First-principles data

When the point defect Os_Zr in monoclinic ZrO2 (P2_1/c) (charge -3, spin 1/2, about C1 symmetry, nucleus: Zr with 7 O at 2.06 to 2.22 Å, 3.55 Å from the atom with the most spin) is calculated with DD-PBE0 on HSE06 geometries (remark: hardly checked against measurements for such a metal; this charge is never the stable one; the isotropic part is numerically unsure by about 3 MHz; the isotropic part lacks core polarization), the isotropic component of the ⁹¹Zr hyperfine tensor is -5.50 MHz. We ran DD-PBE0 on HSE06 geometries on H_i-W_Hf in HfZrO4 (Pc) (polar orthorhombic phase, Hf and Zr in alternate (001) planes, charge -1, spin 1, about C1 symmetry, nucleus: Zr with 7 O at 2.04 to 2.26 Å, 3.41 Å from the atom with the most spin) (remark: hardly checked against measurements for such a metal; the isotropic part is numerically unsure by about 3 MHz; the isotropic part lacks core polarization) and found that its isotropic component of the ⁹¹Zr hyperfine tensor is -7.07 MHz.